Relaxed structures from a DFT study of the etch step (*N)2SiF2 + CHF3(g) → (*N)SiF3 + *N(CHF2) (CHF3 breaking the Si-N back bond; once the site has reacted with 1 HF; the site also has a dative bond to *NH2) on β-Si3N4(0001) with 6.0 F and 6.0 NH per nm²

They can include metastable forms, forms that only their symmetry keeps from distorting, and reference structures, such as a clean host or a free molecule. Many lattices were held, and may come from another functional. Learned potentials proposed many of the starting structures, and made any amorphous part.

A slab (1 C, 13 F, 29 H, 60 N and 45 Si atoms), relaxed in r2SCAN+rVV10 with the first 60 atoms held:
148
Lattice="13.1581 0 0 -6.5791 11.3953 0 0 0 25" pbc="T T F"
H 10.907 0.976 6
H 6.859 1.361 6
H 1.971 1.461 6
H 4.328 4.775 6
H 0.28 5.159 6
H 8.55 5.26 6
H -2.251 8.573 6
H 6.859 8.958 6
H 1.971 9.058 6
H 4.546 1.866 6.36
H -0.657 2.727 6.36
H 9.269 3.005 6.359
H -2.033 5.664 6.36
H 5.922 6.525 6.36
H 2.689 6.803 6.359
H 4.546 9.463 6.36
H -0.657 10.323 6.36
H -3.89 10.602 6.359
N 8.772 0 7.197
Si 10.487 0.212 7.197
Si 7.731 1.379 7.197
Si 1.52 2.207 7.197
N -0.203 2.392 7.197
N 4.609 2.426 7.197
N 8.752 2.779 7.197
N 2.193 3.798 7.197
Si 3.908 4.011 7.197
Si 1.152 5.177 7.197
Si 8.099 6.006 7.197
N -1.97 6.225 7.197
N 6.376 6.191 7.197
N 2.173 6.577 7.197
N -4.386 7.597 7.197
Si -2.672 7.809 7.197
Si 7.731 8.975 7.197
Si 1.52 9.804 7.197
N -0.203 9.989 7.197
N 4.609 10.023 7.197
N -4.406 10.375 7.197
N 4.386 0 8.649
N 10.985 1.02 8.649
N 1.97 1.372 8.649
N 6.783 1.406 8.649
Si 5.059 1.591 8.649
Si -1.152 2.42 8.649
Si 9.251 3.586 8.649
N -2.193 3.799 8.649
N 4.406 4.818 8.649
N 0.203 5.205 8.649
N 8.549 5.171 8.649
Si -1.52 5.389 8.649
Si 5.427 6.218 8.649
Si 2.672 7.384 8.649
N 4.386 7.597 8.649
N -2.173 8.617 8.649
N 1.97 8.969 8.649
N 6.782 9.003 8.649
Si 5.059 9.188 8.649
Si -1.152 10.017 8.649
Si -3.908 11.183 8.649
Si 10.503 0.194 10.091
Si 7.75 1.371 10.082
Si 1.51 2.185 10.141
N -0.222 2.4 10.1
N 4.627 2.425 10.094
N 8.756 2.787 10.099
N 2.188 3.777 10.116
Si 3.901 4.002 10.09
Si 1.16 5.166 10.09
Si 8.08 6.013 10.09
N -1.949 6.23 10.096
N 6.352 6.18 10.108
N 2.167 6.585 10.1
N 8.771 7.596 10.103
Si -2.672 7.81 10.092
Si 7.741 8.986 10.093
Si 1.511 9.8 10.095
N -0.214 9.986 10.102
N 4.632 10.01 10.108
N -4.392 10.385 10.102
N 2.211 11.386 10.107
N 10.985 1.026 11.547
N 6.816 1.341 11.52
Si -1.22 2.458 11.5
N 4.315 4.848 11.53
N 0.211 5.129 11.538
N 8.547 5.199 11.536
N -2.207 8.636 11.532
N 1.986 8.978 11.539
N 6.801 8.969 11.541
N 1.912 1.346 11.606
Si 5.109 1.612 11.553
Si 9.212 3.613 11.56
N 10.93 3.836 11.626
Si -1.503 5.415 11.558
Si 5.399 6.192 11.573
Si 2.665 7.385 11.568
Si 5.086 9.175 11.572
Si -1.165 10.021 11.568
Si -3.9 11.19 11.576
N 4.398 0.03 11.653
N 4.383 7.595 11.667
N 4.789 2.601 12.898
N 8.699 2.732 12.934
N -1.97 6.312 12.932
N 2.127 6.498 12.938
N -0.147 9.956 12.945
N 4.613 10.085 12.94
N -4.373 10.272 12.935
Si 10.457 0.207 12.975
Si 7.732 1.341 12.971
N -0.261 2.553 12.996
Si 3.854 4.003 12.969
Si 1.183 5.1 12.969
Si 8.102 6.01 12.986
N 6.416 6.138 12.951
Si -2.706 7.841 12.978
Si 7.743 8.947 12.986
Si 1.536 9.801 12.982
N 8.763 7.579 13.137
N 2.196 11.382 13.128
Si 1.595 1.993 13.219
N 2.155 3.699 13.182
H -0.463 3.444 13.447
H -0.691 1.885 13.644
H 4.765 2.051 13.748
H 9.079 3.065 13.813
H -1.928 5.804 13.808
H 5.939 6.342 13.822
H 2.574 6.769 13.808
H 4.676 9.579 13.816
H -0.616 10.199 13.811
H -4.048 10.652 13.818
F 0.78 0.85 14.119
F 2.896 1.497 14.13
F 0.155 5.105 14.206
F 10.946 1.044 14.252
F 6.79 1.315 14.257
F 4.288 4.864 14.252
F 8.604 5.177 14.253
F -2.227 8.648 14.266
F 2.035 8.976 14.251
F 6.781 8.956 14.256
H 3.04 3.179 15.993
F 1.041 3.045 16.092
F 2.111 4.921 16.359
C 2.189 3.594 16.535
F 2.284 3.349 17.845

A slab (1 C, 13 F, 29 H, 60 N and 45 Si atoms), relaxed in r2SCAN+rVV10 with the first 60 atoms held:
148
Lattice="13.1581 0 0 -6.5791 11.3953 0 0 0 25" pbc="T T F"
H 10.907 0.976 6
H 6.859 1.361 6
H 1.971 1.461 6
H 4.328 4.775 6
H 0.28 5.159 6
H 8.55 5.26 6
H -2.251 8.573 6
H 6.859 8.958 6
H 1.971 9.058 6
H 4.546 1.866 6.36
H -0.657 2.727 6.36
H 9.269 3.005 6.359
H -2.033 5.664 6.36
H 5.922 6.525 6.36
H 2.689 6.803 6.359
H 4.546 9.463 6.36
H -0.657 10.323 6.36
H -3.89 10.602 6.359
N 8.772 0 7.197
Si 10.487 0.212 7.197
Si 7.731 1.379 7.197
Si 1.52 2.207 7.197
N -0.203 2.392 7.197
N 4.609 2.426 7.197
N 8.752 2.779 7.197
N 2.193 3.798 7.197
Si 3.908 4.011 7.197
Si 1.152 5.177 7.197
Si 8.099 6.006 7.197
N -1.97 6.225 7.197
N 6.376 6.191 7.197
N 2.173 6.577 7.197
N -4.386 7.597 7.197
Si -2.672 7.809 7.197
Si 7.731 8.975 7.197
Si 1.52 9.804 7.197
N -0.203 9.989 7.197
N 4.609 10.023 7.197
N -4.406 10.375 7.197
N 4.386 0 8.649
N 10.985 1.02 8.649
N 1.97 1.372 8.649
N 6.783 1.406 8.649
Si 5.059 1.591 8.649
Si -1.152 2.42 8.649
Si 9.251 3.586 8.649
N -2.193 3.799 8.649
N 4.406 4.818 8.649
N 0.203 5.205 8.649
N 8.549 5.171 8.649
Si -1.52 5.389 8.649
Si 5.427 6.218 8.649
Si 2.672 7.384 8.649
N 4.386 7.597 8.649
N -2.173 8.617 8.649
N 1.97 8.969 8.649
N 6.782 9.003 8.649
Si 5.059 9.188 8.649
Si -1.152 10.017 8.649
Si -3.908 11.183 8.649
N 8.759 0.024 10.088
Si 10.474 0.215 10.088
Si 7.727 1.409 10.1
N -0.221 2.406 10.109
N 4.616 2.418 10.096
N 8.75 2.815 10.112
Si 3.902 3.998 10.11
Si 1.166 5.172 10.111
Si 8.086 5.995 10.092
N -1.931 6.22 10.113
N 6.357 6.16 10.105
N 2.168 6.596 10.103
N 8.777 7.573 10.099
Si -2.67 7.798 10.086
Si 7.739 8.949 10.079
Si 1.514 9.833 10.074
N -0.21 9.979 10.091
N 4.615 10.028 10.098
N -4.344 10.307 10.059
Si 1.518 2.159 10.157
N 2.187 3.778 10.175
N 10.852 1.092 11.528
N 1.986 1.274 11.523
N 6.773 1.421 11.541
Si -1.198 2.406 11.528
N 8.598 5.212 11.538
Si 2.678 7.463 11.527
N -2.21 8.64 11.528
N 6.782 8.898 11.512
N 2.004 9.042 11.511
Si -3.822 11.169 11.453
Si 5.051 1.611 11.577
Si 9.244 3.611 11.584
N 4.336 4.838 11.569
N 0.246 5.183 11.599
Si -1.49 5.401 11.585
Si 5.412 6.215 11.571
N 4.392 7.61 11.639
Si 5.069 9.207 11.568
Si -1.123 9.991 11.562
N -2.179 3.815 11.698
N -2.143 11.379 11.664
F 13.118 0.017 11.92
N -0.08 2.309 12.932
N 4.496 2.487 12.933
H 0.642 3.04 12.942
N 6.461 6.185 12.925
N -1.979 6.313 12.947
N 2.105 6.72 12.94
Si 7.696 8.932 12.947
N -0.128 9.919 12.944
N 4.488 10.078 12.926
N -4.527 10.422 12.916
Si 10.411 0.25 12.966
Si 0.976 0.748 13.022
Si 7.691 1.394 12.996
N 8.658 2.786 12.962
Si 3.897 4.055 13.044
Si 8.143 6.047 12.968
Si -2.678 7.846 12.972
Si 1.562 9.835 12.977
N 8.728 0.039 13.128
Si 1.143 5.367 13.059
N -4.368 7.639 13.118
H 4.099 1.874 13.641
N 2.207 4.088 13.602
H -3.878 10.489 13.701
H -0.585 2.391 13.815
H 9.101 3.061 13.832
H -1.986 5.787 13.813
H 5.995 6.357 13.807
H 2.652 6.951 13.762
H 4.645 9.627 13.82
H -0.59 10.207 13.799
F 2.158 1.281 14.036
F 10.872 1.162 14.193
F 4.554 4.92 14.227
F -2.252 8.728 14.233
F 6.732 8.894 14.208
F 0.119 0.169 14.293
F 6.728 1.362 14.259
F 8.647 5.256 14.257
F 0.13 5.442 14.288
F 2.052 9.052 14.277
C 2.122 3.88 15.033
F 0.981 3.214 15.374
F 3.167 3.119 15.464
H 2.136 4.8 15.629

A slab (1 C, 13 F, 29 H, 60 N and 45 Si atoms), relaxed in r2SCAN+rVV10 with the first 60 atoms held:
148
Lattice="13.1581 0 0 -6.5791 11.3953 0 0 0 25" pbc="T T F"
H 10.907 0.976 6
H 6.859 1.361 6
H 1.971 1.461 6
H 4.328 4.775 6
H 0.28 5.159 6
H 8.55 5.26 6
H -2.251 8.573 6
H 6.859 8.958 6
H 1.971 9.058 6
H 4.546 1.866 6.36
H -0.657 2.727 6.36
H 9.269 3.005 6.359
H -2.033 5.664 6.36
H 5.922 6.525 6.36
H 2.689 6.803 6.359
H 4.546 9.463 6.36
H -0.657 10.323 6.36
H -3.89 10.602 6.359
N 8.772 0 7.197
Si 10.487 0.212 7.197
Si 7.731 1.379 7.197
Si 1.52 2.207 7.197
N -0.203 2.392 7.197
N 4.609 2.426 7.197
N 8.752 2.779 7.197
N 2.193 3.798 7.197
Si 3.908 4.011 7.197
Si 1.152 5.177 7.197
Si 8.099 6.006 7.197
N -1.97 6.225 7.197
N 6.376 6.191 7.197
N 2.173 6.577 7.197
N -4.386 7.597 7.197
Si -2.672 7.809 7.197
Si 7.731 8.975 7.197
Si 1.52 9.804 7.197
N -0.203 9.989 7.197
N 4.609 10.023 7.197
N -4.406 10.375 7.197
N 4.386 0 8.649
N 10.985 1.02 8.649
N 1.97 1.372 8.649
N 6.783 1.406 8.649
Si 5.059 1.591 8.649
Si -1.152 2.42 8.649
Si 9.251 3.586 8.649
N -2.193 3.799 8.649
N 4.406 4.818 8.649
N 0.203 5.205 8.649
N 8.549 5.171 8.649
Si -1.52 5.389 8.649
Si 5.427 6.218 8.649
Si 2.672 7.384 8.649
N 4.386 7.597 8.649
N -2.173 8.617 8.649
N 1.97 8.969 8.649
N 6.782 9.003 8.649
Si 5.059 9.188 8.649
Si -1.152 10.017 8.649
Si -3.908 11.183 8.649
Si 10.489 0.189 10.08
Si 7.745 1.373 10.085
Si 1.513 2.187 10.144
N -0.22 2.393 10.091
N 4.628 2.422 10.1
N 8.761 2.785 10.101
N 2.195 3.78 10.107
Si 3.906 4.002 10.088
Si 1.166 5.163 10.088
Si 8.089 6.016 10.088
N -1.943 6.222 10.106
N 6.364 6.192 10.098
N 2.164 6.588 10.102
N -4.382 7.6 10.101
Si -2.667 7.807 10.094
Si 7.745 8.992 10.092
Si 1.504 9.8 10.094
N -0.221 9.984 10.105
N 4.626 10.01 10.104
N -4.403 10.403 10.113
N 2.2 11.384 10.098
N 10.959 1.018 11.531
N 6.807 1.337 11.521
Si -1.211 2.422 11.489
N 4.347 4.864 11.509
N 0.223 5.108 11.541
N 8.569 5.195 11.53
N -2.212 8.636 11.536
N 1.984 8.985 11.539
N 6.792 8.956 11.53
N 1.918 1.384 11.622
Si 5.098 1.609 11.566
Si 9.228 3.604 11.566
Si -1.489 5.398 11.568
Si 5.417 6.214 11.559
Si 2.66 7.391 11.569
Si 5.082 9.179 11.567
Si -1.175 10.024 11.57
Si -3.927 11.216 11.602
N 4.383 0.025 11.669
N 10.956 3.812 11.658
N 4.38 7.6 11.67
N -0.204 2.344 12.949
N 4.807 2.619 12.913
N 8.696 2.727 12.935
N 6.437 6.15 12.933
N -1.944 6.306 12.941
N 2.102 6.526 12.944
N -0.157 9.952 12.947
N 4.623 10.099 12.937
Si 10.436 0.206 12.964
Si 7.723 1.341 12.973
Si 3.925 4.053 12.963
Si 1.193 5.104 12.97
Si 8.121 6.007 12.979
Si -2.69 7.828 12.979
Si 7.724 8.92 12.978
Si 1.524 9.798 12.982
N -4.478 10.309 12.954
N 2.24 3.763 13.149
N 8.779 7.577 13.131
N 2.182 11.379 13.126
Si 1.702 2.123 13.271
H -0.52 1.526 13.477
H -0.484 3.088 13.594
H 4.803 2.087 13.776
H 9.076 3.056 13.816
H -1.887 5.801 13.818
H 5.968 6.385 13.801
H 2.565 6.794 13.806
H 4.672 9.585 13.811
H -0.624 10.193 13.815
H -3.983 10.534 13.811
F 2.931 1.212 13.895
F 10.943 1.042 14.234
F 4.343 4.934 14.231
F 0.177 5.019 14.209
F 8.617 5.171 14.245
F 6.738 8.867 14.231
F 6.787 1.311 14.263
F -2.227 8.657 14.256
F 2.03 8.983 14.255
F 1.069 2.017 14.816
F -3.818 10.362 15.973
F -5.897 10.874 16.339
H 2.15 0.84 16.38
C -4.637 11.201 16.65
F -4.455 10.98 17.957

A slab (1 C, 13 F, 29 H, 60 N and 45 Si atoms), relaxed in r2SCAN+rVV10 with the first 60 atoms held:
148
Lattice="13.1581 0 0 -6.5791 11.3953 0 0 0 25" pbc="T T F"
H 10.907 0.976 6
H 6.859 1.361 6
H 1.971 1.461 6
H 4.328 4.775 6
H 0.28 5.159 6
H 8.55 5.26 6
H -2.251 8.573 6
H 6.859 8.958 6
H 1.971 9.058 6
H 4.546 1.866 6.36
H -0.657 2.727 6.36
H 9.269 3.005 6.359
H -2.033 5.664 6.36
H 5.922 6.525 6.36
H 2.689 6.803 6.359
H 4.546 9.463 6.36
H -0.657 10.323 6.36
H -3.89 10.602 6.359
N 8.772 0 7.197
Si 10.487 0.212 7.197
Si 7.731 1.379 7.197
Si 1.52 2.207 7.197
N -0.203 2.392 7.197
N 4.609 2.426 7.197
N 8.752 2.779 7.197
N 2.193 3.798 7.197
Si 3.908 4.011 7.197
Si 1.152 5.177 7.197
Si 8.099 6.006 7.197
N -1.97 6.225 7.197
N 6.376 6.191 7.197
N 2.173 6.577 7.197
N -4.386 7.597 7.197
Si -2.672 7.809 7.197
Si 7.731 8.975 7.197
Si 1.52 9.804 7.197
N -0.203 9.989 7.197
N 4.609 10.023 7.197
N -4.406 10.375 7.197
N 4.386 0 8.649
N 10.985 1.02 8.649
N 1.97 1.372 8.649
N 6.783 1.406 8.649
Si 5.059 1.591 8.649
Si -1.152 2.42 8.649
Si 9.251 3.586 8.649
N -2.193 3.799 8.649
N 4.406 4.818 8.649
N 0.203 5.205 8.649
N 8.549 5.171 8.649
Si -1.52 5.389 8.649
Si 5.427 6.218 8.649
Si 2.672 7.384 8.649
N 4.386 7.597 8.649
N -2.173 8.617 8.649
N 1.97 8.969 8.649
N 6.782 9.003 8.649
Si 5.059 9.188 8.649
Si -1.152 10.017 8.649
Si -3.908 11.183 8.649
Si 10.487 0.189 10.08
Si 7.743 1.374 10.085
Si 1.516 2.187 10.145
N -0.22 2.392 10.092
N 4.626 2.421 10.1
N 8.762 2.785 10.102
N 2.196 3.782 10.104
Si 3.907 4.001 10.087
Si 1.166 5.164 10.087
Si 8.091 6.015 10.088
N -1.945 6.22 10.107
N 6.366 6.192 10.097
N 2.165 6.588 10.102
N -4.381 7.6 10.1
Si -2.667 7.806 10.094
Si 7.745 8.991 10.09
Si 1.503 9.801 10.094
N -0.222 9.985 10.106
N 4.624 10.01 10.104
N -4.405 10.404 10.113
N 2.198 11.385 10.098
N 10.954 1.019 11.529
N 6.803 1.34 11.521
Si -1.208 2.417 11.492
N 4.354 4.863 11.507
N 0.223 5.11 11.54
N 8.573 5.192 11.529
N -2.212 8.634 11.536
N 1.985 8.986 11.538
N 6.79 8.95 11.524
N 1.921 1.39 11.625
Si 5.092 1.605 11.567
Si 9.231 3.601 11.566
Si -1.488 5.397 11.57
Si 5.42 6.215 11.558
Si 2.661 7.393 11.568
Si 5.081 9.18 11.567
Si -1.177 10.022 11.571
Si -3.934 11.218 11.604
N 4.378 0.022 11.674
N -2.198 3.808 11.666
N 4.38 7.6 11.671
N 4.788 2.607 12.917
N 8.694 2.726 12.936
N 6.438 6.144 12.932
N -1.942 6.306 12.943
N 2.099 6.535 12.945
N -0.158 9.95 12.947
N 4.628 10.104 12.938
Si 10.433 0.207 12.963
Si 7.719 1.341 12.972
N -0.201 2.318 12.958
Si 3.928 4.055 12.959
Si 1.192 5.111 12.969
Si 8.122 6.002 12.977
Si -2.691 7.827 12.979
Si 7.719 8.909 12.972
Si 1.523 9.798 12.982
N -4.49 10.303 12.951
N 2.244 3.776 13.131
N 8.779 7.572 13.127
N 2.179 11.379 13.124
Si 1.699 2.144 13.277
H -0.503 1.481 13.466
H -0.495 3.043 13.618
H 4.774 2.074 13.779
H 9.081 3.049 13.815
H -1.893 5.798 13.819
H 5.972 6.386 13.799
H 2.561 6.803 13.807
H 4.705 9.603 13.817
H -0.623 10.198 13.814
H -4.012 10.542 13.812
F 2.887 1.194 13.914
F 10.933 1.047 14.233
F 4.346 4.932 14.229
F 0.177 5.018 14.206
F 8.621 5.168 14.244
F 6.721 8.832 14.214
F 6.784 1.312 14.262
F -2.24 8.662 14.259
F 2.03 8.985 14.257
F 1.089 2.145 14.839
F 6.606 11.101 15.835
F -4.546 10.274 16.008
H 1.58 0.773 16.509
C -5.414 11.162 16.542
F -5.68 10.77 17.793

A slab (1 C, 13 F, 29 H, 60 N and 45 Si atoms), relaxed in r2SCAN+rVV10 with the first 60 atoms held:
148
Lattice="13.1581 0 0 -6.5791 11.3953 0 0 0 25" pbc="T T F"
H 10.907 0.976 6
H 6.859 1.361 6
H 1.971 1.461 6
H 4.328 4.775 6
H 0.28 5.159 6
H 8.55 5.26 6
H -2.251 8.573 6
H 6.859 8.958 6
H 1.971 9.058 6
H 4.546 1.866 6.36
H -0.657 2.727 6.36
H 9.269 3.005 6.359
H -2.033 5.664 6.36
H 5.922 6.525 6.36
H 2.689 6.803 6.359
H 4.546 9.463 6.36
H -0.657 10.323 6.36
H -3.89 10.602 6.359
N 8.772 0 7.197
Si 10.487 0.212 7.197
Si 7.731 1.379 7.197
Si 1.52 2.207 7.197
N -0.203 2.392 7.197
N 4.609 2.426 7.197
N 8.752 2.779 7.197
N 2.193 3.798 7.197
Si 3.908 4.011 7.197
Si 1.152 5.177 7.197
Si 8.099 6.006 7.197
N -1.97 6.225 7.197
N 6.376 6.191 7.197
N 2.173 6.577 7.197
N -4.386 7.597 7.197
Si -2.672 7.809 7.197
Si 7.731 8.975 7.197
Si 1.52 9.804 7.197
N -0.203 9.989 7.197
N 4.609 10.023 7.197
N -4.406 10.375 7.197
N 4.386 0 8.649
N 10.985 1.02 8.649
N 1.97 1.372 8.649
N 6.783 1.406 8.649
Si 5.059 1.591 8.649
Si -1.152 2.42 8.649
Si 9.251 3.586 8.649
N -2.193 3.799 8.649
N 4.406 4.818 8.649
N 0.203 5.205 8.649
N 8.549 5.171 8.649
Si -1.52 5.389 8.649
Si 5.427 6.218 8.649
Si 2.672 7.384 8.649
N 4.386 7.597 8.649
N -2.173 8.617 8.649
N 1.97 8.969 8.649
N 6.782 9.003 8.649
Si 5.059 9.188 8.649
Si -1.152 10.017 8.649
Si -3.908 11.183 8.649
Si 10.489 0.189 10.081
Si 7.746 1.372 10.084
Si 1.513 2.187 10.144
N -0.221 2.393 10.091
N 4.628 2.423 10.099
N 8.762 2.786 10.102
N 2.195 3.781 10.109
Si 3.906 4.002 10.088
Si 1.166 5.164 10.087
Si 8.089 6.016 10.089
N -1.943 6.222 10.107
N 6.364 6.192 10.099
N 2.164 6.588 10.102
N -4.382 7.6 10.101
Si -2.667 7.806 10.094
Si 7.744 8.992 10.092
Si 1.504 9.8 10.094
N -0.221 9.984 10.104
N 4.626 10.01 10.103
N -4.403 10.402 10.113
N 2.201 11.384 10.098
N 10.959 1.017 11.531
N 6.808 1.336 11.52
Si -1.21 2.421 11.491
N 4.347 4.865 11.509
N 0.223 5.106 11.54
N 8.569 5.195 11.53
N -2.213 8.636 11.536
N 1.984 8.985 11.538
N 6.791 8.957 11.531
N 1.918 1.386 11.621
Si 5.099 1.607 11.563
Si 9.228 3.603 11.567
Si -1.489 5.398 11.569
Si 5.416 6.215 11.559
Si 2.658 7.39 11.571
Si 5.079 9.179 11.566
Si -1.174 10.023 11.57
Si -3.927 11.219 11.6
N 4.383 0.024 11.666
N 10.956 3.811 11.662
N 4.378 7.601 11.67
N 4.807 2.615 12.91
N 8.694 2.727 12.936
N 6.435 6.152 12.935
N -1.945 6.308 12.942
N 2.098 6.527 12.944
N -0.158 9.95 12.948
N 4.621 10.097 12.938
Si 10.434 0.206 12.964
Si 7.721 1.341 12.972
N -0.202 2.338 12.952
Si 3.929 4.051 12.961
Si 1.192 5.105 12.969
Si 8.118 6.007 12.978
Si -2.692 7.83 12.978
Si 7.723 8.922 12.978
Si 1.524 9.797 12.983
N -4.48 10.311 12.954
N 8.776 7.578 13.13
N 2.181 11.379 13.126
N 2.243 3.764 13.158
Si 1.705 2.121 13.274
H -0.519 1.52 13.479
H -0.483 3.082 13.597
H 4.806 2.085 13.773
H 9.073 3.057 13.817
H -1.902 5.797 13.817
H 5.963 6.37 13.805
H 2.542 6.794 13.817
H 4.642 9.572 13.806
H -0.623 10.198 13.814
H -4.006 10.57 13.812
F 2.933 1.207 13.886
F 10.941 1.042 14.235
F 4.356 4.917 14.234
F 0.164 4.997 14.2
F 8.617 5.173 14.244
F 6.749 8.887 14.243
F 6.785 1.31 14.261
F -2.24 8.665 14.258
F 2.034 8.982 14.254
F 1.082 2.032 14.822
H 2.016 3.909 15.932
F 2.24 5.913 15.98
C 2.145 4.733 16.636
F 3.259 4.582 17.363
F 1.103 4.818 17.47

A slab (1 C, 13 F, 29 H, 60 N and 45 Si atoms), relaxed in r2SCAN+rVV10 with the first 60 atoms held:
148
Lattice="13.1581 0 0 -6.5791 11.3953 0 0 0 25" pbc="T T F"
H 10.907 0.976 6
H 6.859 1.361 6
H 1.971 1.461 6
H 4.328 4.775 6
H 0.28 5.159 6
H 8.55 5.26 6
H -2.251 8.573 6
H 6.859 8.958 6
H 1.971 9.058 6
H 4.546 1.866 6.36
H -0.657 2.727 6.36
H 9.269 3.005 6.359
H -2.033 5.664 6.36
H 5.922 6.525 6.36
H 2.689 6.803 6.359
H 4.546 9.463 6.36
H -0.657 10.323 6.36
H -3.89 10.602 6.359
N 8.772 0 7.197
Si 10.487 0.212 7.197
Si 7.731 1.379 7.197
Si 1.52 2.207 7.197
N -0.203 2.392 7.197
N 4.609 2.426 7.197
N 8.752 2.779 7.197
N 2.193 3.798 7.197
Si 3.908 4.011 7.197
Si 1.152 5.177 7.197
Si 8.099 6.006 7.197
N -1.97 6.225 7.197
N 6.376 6.191 7.197
N 2.173 6.577 7.197
N -4.386 7.597 7.197
Si -2.672 7.809 7.197
Si 7.731 8.975 7.197
Si 1.52 9.804 7.197
N -0.203 9.989 7.197
N 4.609 10.023 7.197
N -4.406 10.375 7.197
N 4.386 0 8.649
N 10.985 1.02 8.649
N 1.97 1.372 8.649
N 6.783 1.406 8.649
Si 5.059 1.591 8.649
Si -1.152 2.42 8.649
Si 9.251 3.586 8.649
N -2.193 3.799 8.649
N 4.406 4.818 8.649
N 0.203 5.205 8.649
N 8.549 5.171 8.649
Si -1.52 5.389 8.649
Si 5.427 6.218 8.649
Si 2.672 7.384 8.649
N 4.386 7.597 8.649
N -2.173 8.617 8.649
N 1.97 8.969 8.649
N 6.782 9.003 8.649
Si 5.059 9.188 8.649
Si -1.152 10.017 8.649
Si -3.908 11.183 8.649
N 8.758 0.025 10.09
Si 10.473 0.215 10.089
Si 7.727 1.411 10.1
N -0.221 2.403 10.11
N 4.616 2.418 10.092
N 8.75 2.816 10.112
Si 3.901 3.998 10.106
Si 1.165 5.174 10.113
Si 8.085 5.996 10.092
N -1.933 6.219 10.112
N 6.357 6.165 10.104
N 2.17 6.596 10.105
N 8.776 7.574 10.098
Si -2.671 7.797 10.086
Si 7.738 8.949 10.08
Si 1.514 9.833 10.074
N -0.21 9.978 10.091
N 4.616 10.029 10.097
N -4.348 10.308 10.059
Si 1.518 2.159 10.159
N 2.187 3.778 10.177
N 10.854 1.089 11.529
N 1.983 1.273 11.53
N 6.771 1.425 11.542
Si -1.199 2.405 11.53
N 8.592 5.214 11.539
Si 2.672 7.462 11.534
N -2.214 8.639 11.527
N 6.779 8.903 11.513
N 2.001 9.043 11.511
Si -3.826 11.167 11.454
Si 5.049 1.603 11.568
Si 9.243 3.614 11.585
N 4.345 4.839 11.563
N 0.245 5.185 11.598
Si -1.49 5.402 11.585
Si 5.412 6.221 11.57
N 4.388 7.613 11.642
Si 5.066 9.209 11.568
Si -1.124 9.986 11.561
N -2.18 3.815 11.698
N -2.145 11.374 11.657
F 13.117 0.019 11.95
N -0.075 2.318 12.935
N 4.465 2.466 12.917
H 0.639 3.055 12.924
N 6.454 6.187 12.928
N -1.993 6.313 12.943
N 2.1 6.721 12.947
N -0.131 9.92 12.943
N 4.485 10.08 12.925
N -4.525 10.428 12.924
Si 10.409 0.252 12.968
Si 0.983 0.759 13.035
Si 7.689 1.397 12.998
N 8.656 2.788 12.963
Si 3.898 4.047 13.022
Si 8.136 6.051 12.97
Si -2.686 7.845 12.971
Si 7.69 8.939 12.951
Si 1.558 9.838 12.977
N 8.725 0.042 13.134
Si 1.132 5.371 13.071
N -4.376 7.644 13.118
H 3.999 1.835 13.566
N 2.216 4.094 13.585
H -3.863 10.473 13.7
H -0.577 2.416 13.818
H 9.101 3.063 13.831
H -1.98 5.793 13.813
H 5.987 6.358 13.81
H 2.64 6.933 13.779
H 4.537 9.58 13.805
H -0.594 10.201 13.801
F 2.179 1.303 14.055
F 10.875 1.167 14.19
F 4.597 4.806 14.249
F -2.256 8.73 14.23
F 6.727 8.905 14.21
F 0.142 0.194 14.319
F 6.722 1.37 14.259
F 8.639 5.258 14.259
F 0.082 5.413 14.261
F 2.06 9.057 14.273
C 2.168 3.803 14.99
H 2.958 3.125 15.319
F 0.974 3.26 15.36
F 2.282 4.956 15.741
